Calculated properties

crystal	space group	system	functional	remark	result
KLiHgF6	P312	-	r2SCAN meta-GGA	-	density of states within about 0.2 eV of the Fermi level 1.128 states/eV per atom
YLa4Ca	P4/mmm	-	HSEsol	-	density of states within about 0.2 eV of the Fermi level 1.116 states/eV per atom
SnWV(110) slab	I4/mmm	6.7-Å-thick slab	WC	-	density of states within about 0.2 eV of the Fermi level 0.916 states/eV per atom; spin polarisation near the Fermi level -11.43 %; largest spin moment on one atom 1.175 μB
MoNiCu2	P4mm	(110) surface, 5.5 Å film	MS-PBEl	doubtful	density of states within about 0.2 eV of the Fermi level 0.958 states/eV per atom
Zn5Au2Ca(100) slab	Immm	9.5-Å-thick slab	r2SCAN meta-GGA	-	density of states within about 0.2 eV of the Fermi level 0.421 states/eV per atom
CuZrLa(001) slab	Cmcm	4.9-Å-thick slab	r²SCAN+D3(BJ)	-	density of states within about 0.2 eV of the Fermi level 1.462 states/eV per atom
MnGe(10-11) slab	P6/mmm	10.8-Å-thick slab	DFT-LDA	-	density of states within about 0.2 eV of the Fermi level 0.747 states/eV per atom; spin polarisation near the Fermi level -10.35 %; largest spin moment on one atom 3.641 μB
Sn2CuPd(11-20) slab	P-3m1	6.1-Å-thick slab	DFT (PBEsol)	-	density of states within about 0.2 eV of the Fermi level 0.425 states/eV per atom
NiAs-type TiSe(11-20) slab	-	6.7-Å-thick slab	DFT (PBEsol)	-	density of states within about 0.2 eV of the Fermi level 0.756 states/eV per atom
NiHf3Ge2(100) slab	Pnma	10.6-Å-thick slab	r2SCAN meta-GGA	-	density of states within about 0.2 eV of the Fermi level 0.615 states/eV per atom
PdCo5	P-3m1	-	r2SCAN meta-GGA	-	density of states within about 0.2 eV of the Fermi level 0.766 states/eV per atom; spin polarisation near the Fermi level -63.69 %; largest spin moment on one atom 2.008 μB
ZrHfCTe(11-20) slab	P-3m1	3.5-Å-thick slab	HSE06 hybrid DFT	-	density of states within about 0.2 eV of the Fermi level 0.693 states/eV per atom